DFT results

HSE06//r2SCAN+rVV10 run on β-Si3N4(0001) with 6.0 OH and 6.0 NH per nm², after adsorbing 4.0 HCl per nm², removal of one surface atom as SiCl4(g), 1.50 nm² cell (remark: not checked against measurements; a rebuilt layer, which a real surface needn't reach; an upper bound; the starting surface has a lower form) finished: removal energy (at the easiest site found, with any ligands taken from the surface) = 4.14 eV
TASK on r2SCAN geometries run on cubic SrTiO3 (Pm-3m) with F on 4.17% of the O sites (2.1×10²¹ cm⁻³), periodic array of neutral dopants, at the undoped r2SCAN lattice, no spin-orbit coupling (remark: the same calculation in HSE06 missed its lab check; forms that distort the whole host were lower) finished: computed change in the band gap on doping (between the host-like band edges) = 0.257 eV